Calculated properties

the reaction Al(C2H5)3Cl* + RuCl3* → Al(C2H5)2Cl* + Ru(C2H5)Cl3* on the Al/Ru-terminated RuAl(110) surface was studied in r²SCAN+rVV10//rev-vdW-DF2 (remark: this method puts whole depositions too far uphill; a bond is so stretched that an adsorbate may be little more than its pieces; the slab's lower magnetic state isn't used), where its surface reaction energy ΔE, each adsorbate in its own cell equals -1.86 eV.
Within rev-vdW-DF2, MoS2 (2H, freestanding monolayer, 4% biaxial tension) with C in place of one S atom (remark: not checked against measurements) is found to have a formation energy when neutral (from graphite and α-S) of 3.71 eV.
Within RPBE//r²SCAN+rVV10, the reaction Si-N-H* + TaCl5 → Si-N-TaCl4* + HCl (next cycle's ligand exchange; following N-H* + SiCl4 → N-SiCl3* + HCl and then N-SiCl3* + NH3 → N-SiCl2(NH2)* + HCl and then N-SiCl2(NH2)* + NH3 → N-SiCl(NH2)2* + HCl and then N-SiCl(NH2)2* + NH3 → N-Si(NH2)3* + HCl; the grafted Si is bonded to one NH of the surface) on β-phase Si3N4(0001) at coverages of 6.0 NH2 nm⁻² and 6.0 NH nm⁻² (1.50 nm² supercell) (remark: not checked against measurements) is found to have an initial-state adsorption energy ΔE_ads (negative if energetically favourable) of -0.62 eV, an energy of the separated products relative to the separated reactants of 0.01 eV, an overall reaction energy at the most favourable site found (isolated reactants → isolated products) of -0.05 eV, an energy change on going from infinitely separated reactants to surface-bound products, before any desorb of -0.05 eV and a volatile by-product desorption energy of 0.06 eV.
The removal of one surface atom as SiCl(g) on Cl-for-OH exchanged Si(111) (5.2 per nm²) starting from one OH on every top Si (1.15 nm² surface cell) was studied in r²SCAN+rVV10 (remark: not checked against measurements; an upper bound), where its removal energy at the easiest site found, with any ligands taken from the surface equals 6.25 eV.